With r²SCAN+rVV10 with HSE06 band edges, we obtain for Si vacancy in Ba3Si2As4 [C2/c] (in the growth that favours it most) (remark: further charges may be stable) an E_form at the VBM (q = +2) of 0.30 eV, an E_form at the VBM (q = +1) of 1.44 eV, an E_form at the VBM (q = 0) of 2.05 eV, an E_form at the VBM (q = -1) of 3.49 eV and an E_form at the VBM (q = -2) of 4.78 eV. With r²SCAN, we obtain for a (010) slab of ivsite (HNa3O8S2) (top layer half a layer of Na, then O, from the bulk band edges) an IP of 5.30 eV. With HSE06, we obtain for a Ge-on-Cu antisite defect (Ge_Cu) in CdCu2GeSe4 [Pmn21] an ε(1+/0) − Ev of 0.94 eV and an Ec − ε(1+/0) of 0.00 eV. With r²SCAN+rVV10, we obtain for a (010) slab of CdCu2SSnTe3 [Cm] (top layer half a layer of Te, then Cu) an average surface stress (fxx + fyy)/2 (positive in tension) of 0.1 N/m. Calculations on a F substitutional on S (F_S) in AgGaS4Si [I-4] with r²SCAN with HSE06 band edges yield a zero-phonon line for hole capture in charge state 0 of 2.10 eV, a structural relaxation energy after a defect of charge 0 captures a hole of 0.95 eV, an average phonon energy for hole capture in charge state 0 of 28 meV, a lower bound on the HR factor for hole capture at charge 0 of 33.5, a classical hole capture barrier from the configuration coordinate diagram (initial charge 0) of 0.35 eV and a peak emission energy Eem for hole capture at charge 0 (if radiative) of 1.15 eV. Calculations on the (010) surface of LaMg3Rh [P21/m] (ending in half a plane of Mg over LaMgRh) with r²SCAN yield an E_surf of 0.87 J/m^2. With r²SCAN with HSE06 band edges, we obtain for a Fe substitutional on Cu (Fe_Cu) in CuGeLa3S7 [P63] an ε(2+/1+) − Ev of 0.73 eV, an Ec − ε(2+/1+) of 1.97 eV, an ε(1+/0) − Ev of 1.69 eV, an Ec − ε(1+/0) of 1.01 eV, an ε(0/1-) − Ev of 2.52 eV and an Ec − ε(0/1-) of 0.18 eV. With r²SCAN with HSE06 band edges, we obtain for a Tm substitutional on Pr (Tm_Pr) in aragonite-type BO3Pr a number of unpaired non-4f electrons (q = +1) of 1 and a number of unpaired non-4f electrons (q = 0) of 0.00. With HSE06, we obtain for a Ga substitutional on W (Ga_W) in 2H-Se2W (remark: further charges may be stable) a ZPL energy for electron capture by the 0 charge state of 0.93 eV, a relaxation energy for electron capture in charge state 0 of 0.08 eV, a luminescence band maximum for radiative capture of an electron by the defect with charge 0 of 0.85 eV and a free-to-bound emission linewidth at room temperature (electron capture in charge state 0) of 0.15 eV. Calculations on HfNb2Te6 [C2/m] with r²SCAN+rVV10 yield a shortest Nb–Te distance of 2.72 Å and a shortest Hf–Te distance of 2.87 Å. Calculations on a (101) slab of Ag2Ca5Ga [I4/mcm] (top layer half a layer of Ca, then Ca and Ag) with r²SCAN yield a work function φ of 2.66 eV. Calculations on a Th interstitial (Th_i) in beta-Cl4Th with HSE06 (remark: From another starting structure this defect rearranged the whole cell, so a lower form exists, its energies are upper limits, and its levels may be wrong) yield an ε(1+/0) − Ev of 4.53 eV, an Ec − ε(1+/0) of 0.78 eV, an ε(0/1-) − Ev of 4.56 eV, an Ec − ε(0/1-) of 0.76 eV, an ε(1-/2-) − Ev of 5.28 eV and an Ec − ε(1-/2-) of 0.04 eV.